crystal	system	method	remark	¹⁷O quadrupolar coupling constant C_Q [MHz]
InGaZnO$_4$ in a low-density amorphous state at 5.24 g/cm³	O atom (bonded to 1 In, 1 Ga and 1 Zn; 2.70 Å from the defect) at an O vacancy holding two H (charge +2; as one H on metal and a hydroxyl; the missing O was bonded to 2 Ga and 2 Zn; nearest metals Ga at 1.8 Å, Ga at 1.9 Å, Zn at 2.6 Å, Zn at 3.4 Å and Zn at 3.6 Å)	LAK on r²SCAN geometries	such values missed their lab check; a learned potential made the glass; includes a lasting rearrangement of the glass	4.74